Crystal & Space group & System & Theory & Remark & Result \\
\hline
YMnAu₄ & P4/mmm, tetragonal & - & LDA & - & density of states N(E) averaged over approximately E$_F$ ± 0.2 eV 0.354 states/eV per atom; electron spin polarization in an energy window around E$_F$ -8.73 %; largest single-site spin moment (m$_{max}$) 3.952 μB \\
ordered Mg$_{0.8}$Zn$_{0.2}$In(001) surface & P$\bar{1}$ & film 13.5 angstroms in thickness & rev-vdW-DF2 & doubtful & density of states N(E) averaged over approximately E$_F$ ± 0.2 eV 0.419 states/eV per atom \\